Calculated properties

compound & method & formation energy [eV per atom] \\
\hline
CsCl-type FeV & PET-OMat-S (machine-learned potential) & -0.13 \\